Calculated properties

the (21-33) twin boundary in hcp Os was studied in PBEsol (remark: the same calculation in r2SCAN missed its lab check), where its GBE (grain boundary energy) equals 2.496 J/m2.
Vacancy-mediated La diffusion on the Ga sublattice in wurtzite GaN (path: the lowest for long-range travel within one plane, charge -3) was studied in PBEsol (remark: not checked against measurements), where its migration energy barrier equals 2.61 eV.
Within scalar-relativistic r2SCAN, an isolated pair of neutral V and La atoms (lowest electronic state found, positive if the La end is positive) is found to have a dipole moment with the atoms 2.2 Å apart of 3.62 D.
the H-transfer step from adsorbed CCOH to the Ru(10-11) surface, CCOH* → CCO* + H* was studied in harmonic transition-state theory on rev-vdW-DF2 (remark: this method missed its lab check on barriers), where its log10 of the forward rate coefficient in s⁻¹ at 200 °C equals 4.1, its log10 of the forward rate coefficient in s⁻¹ at 300 °C equals 5.6, its log10 of the forward rate coefficient in s⁻¹ at 400 °C equals 6.8 and its common logarithm of the rate constant of the back reaction in s⁻¹ per site, at 300 °C and unit coverages equals -1.6.